Simulation summary

CuAg<sub>9</sub> (space group P4/mmm) was studied in r2SCAN, where its shear modulus equals 28 GPa and its Young's modulus equals 79 GPa.
Within the study of a defect in DD-RSH-CAM (on r2SCAN's structures), interstitial Fe in GaAlP2 (space group P-4m2) is found to have a defect's deepest level by DD-RSH-CAM, from the nearer band edge of 0.98 eV.
Within r2SCAN+U+rVV10, Cu<sub>8</sub>NiV<sub>7</sub>O<sub>32</sub> (space group Cm) is found to have a formation energy of -1.34 eV/atom.
Within r2SCAN, LiTaPd<sub>6</sub> (space group P4/mmm) is found to have a volume of 14.8 Å³/atom.
pentavanadium trisilicide (space group I4/mcm) was studied in PBEsol, where its shear modulus equals 130 GPa and its Young's modulus equals 323 GPa. Measurements on V5Si3 (I4/mcm) find a shear modulus of 101 GPa and a Young's modulus of 257 GPa (D8m).
ZnTi<sub>6</sub>N<sub>4</sub> (space group Cmcm) was studied in HSE06, where its calculated band gap equals 0.00 eV.
Within r2SCAN, TaGa<sub>3</sub> (112) (space group I4/mmm) is found to have an adsorption energy of H by r2SCAN of -0.48 eV.
Within r2SCAN, La<sub>3</sub>Zn<sub>3</sub>Si<sub>2</sub> (space group Cmcm) is found to have a volume of 24.1 Å³/atom.
CaBi<sub>3</sub>O<sub>6</sub> (space group R-3) was studied in HSE06, where its calculated band gap equals 0.00 eV.
Within r2SCAN, Ti<sub>4</sub>FeSb<sub>2</sub> (space group I4/mcm) is found to have a volume of 18.6 Å³/atom.
Within G0W0 with spin-orbit coupling, Ag<sub>2</sub>MgGeO<sub>4</sub> (space group I-4) is found to have a calculated band gap of 2.26 eV.
Within HSE06, MgGa<sub>2</sub>SnN<sub>4</sub> (space group I-42m) is found to have a calculated least direct gap of 2.44 eV.
Within r2SCAN, CaTiSe2 (space group R-3m) is found to have a density of 4.55 g/cm³, an energy above competing phases of 104 meV/atom and a cohesive energy of 4.65 eV/atom.
Within r2SCAN+rVV10, against HSE06's band edges, a Cu dopant on a Bi site (Cu<sub>Bi</sub>) in orthorhombic dibismuth triselenide (space group Pnma) is found to have a defect's donor level, below the conduction-band bottom of 0.89 eV, a defect's acceptor level, above the valence-band top of 0.64 eV, a defect's deepest level, from the nearer band edge of 0.65 eV, a peak of the defect's emission of 0.47 eV and a defect's classical barrier to capture of 0.30 eV.
Within PBEsol, Cu6ZnGe (space group P-6m2) is found to have a bulk modulus of 152 GPa.
Within r2SCAN+rVV10, PdBi (21-30) (space group P6<sub>3</sub>/mmc) is found to have a work function of 4.39 eV.
ordered Ga<sub>0.5</sub>Al<sub>1.5</sub>O<sub>3</sub> (001) (space group P-1) was studied in r2SCAN, where its surface energy equals 0.82 J/m2.
A neutral Se vacancy (V<sub>Se</sub>) in Ag<sub>2</sub>CdGeSe<sub>4</sub> (space group I-4) was studied in r2SCAN+rVV10, where its change of the net moment by a vacancy equals 0.00 μB.
KIn5S8 (space group C2/m) was studied in r2SCAN+rVV10, where its volume equals 23.5 Å³/atom.
Within r2SCAN, the (110) surface of Ti4TaIr (space group P4/mmm) is found to have a work function of 4.33 eV.
Within the study of a defect (r2SCAN+rVV10, against HSE06's band edges), a Pb dopant on an As site (Pb<sub>As</sub>) in realgar (arsenic monosulfide) is found to have a defect's formation energy in mid-gap, under the growth that favours it of 1.06 eV.
Within PBEsol, ZrTi5C3 (space group C2/m) is found to have a density of 5.00 g/cm³, an energy above competing phases of 68 meV/atom and a states at Fermi level of 0.67 per eV per atom.
A neutral O vacancy (V<sub>O</sub>) in Bi<sub>6</sub>MoO<sub>12</sub> (space group R-3) was studied in r2SCAN, where its change of the net moment by a vacancy equals 0.00 μB.
Ta<sub>3</sub>Al (space group Pm-3n) was studied in r2SCAN, where its calculated band gap equals 0.00 eV. In experiments on Ta3Al (phase not stated), the band gap is 0 eV (metallic, no gap).